TiN (Fm-3m), Ti migration by the vacancy mechanism, self-diffusion, rich limits set by the pure elements or spontaneous vacancies, ignoring other compounds | r²SCAN (remark: this method missed its lab check; diffusion in real samples may be far faster) | Q with thermal equilibrium vacancies (Ti-rich limit) 6.07 eV | Q with thermal equilibrium vacancies (N-rich limit) 3.86 eV